Calculated properties

SiH₂I₂* → SiHI₂* + H* on Ni/Si-terminated NiSi(111) with 1.9 EtCp/nm² preadsorbed, simulation cell of 1.54 nm² in the surface plane by optB88-vdW//rev-vdW-DF2 (remark: not checked against measurements) → energy change of the surface reaction, each species adsorbed on its own -1.34 eV